{"formula": "cubic Ru", "sg": "Fm-3m", "case": "hydrostatic tensile loading", "xc": "r²SCAN", "remark": "run without spin, though a magnetic state lies lower at the highest stress", "distance between the Ru-Ru neighbours that the load stretches most (at 0% mean linear strain) [Å]": 2.676, "distance between the Ru-Ru neighbours that the load stretches most (at 0.8% mean linear strain) [Å]": 2.698, "distance between the Ru-Ru neighbours that the load stretches most (at 2% mean linear strain) [Å]": 2.730}